Simulation summary

* Na6TiBr8 (R-3m): r²SCAN+U+rVV10 volume magnetization μ_0M 0.058 T